DFT results

According to r2SCAN+rVV10, SiF₄ on hydroxylated m-HfO₂ (1̄11) with 2.3 on-top OH, 2.3 bridging OH and 2.3 co-adsorbed H₂O molecules per nm² (molecularly adsorbed at 0.76 per nm²) (remark: a bond of the surface opens) has an adsorbate charge state from Bader charge analysis (net charge, electron gain negative) of -0.07 e and an adsorption-induced vacuum level shift of 0.62 eV. At the DFT-r2SCAN level, an In atom (bonded to 6 O; 3.50 Å from the defect) at interstitial H (charge -1; as a hydroxyl; nearest metals Ga at 2.3 Å, Zn at 2.5 Å, Zn at 2.5 Å, Zn at 2.5 Å and Ga at 2.6 Å) in amorphous oxide with a metal composition of In:Ga:Zn = 4:2:3 (remark: not checked against measurements; a learned potential made the glass; it may ionize in a larger cell; metals trap two of the electrons, and in HSE06 such forms are almost never as stable as charge +1; without the cell's charged background, about 0.2 eV higher per unit of positive charge; with the core hole its sign may differ) shows an In 1s binding energy shift in the initial-state approximation, relative to the In mean in the pristine film of 0.10 eV and an initial-state contribution to the In 1s binding energy shift, referenced to the same atom with no defect present of 0.09 eV.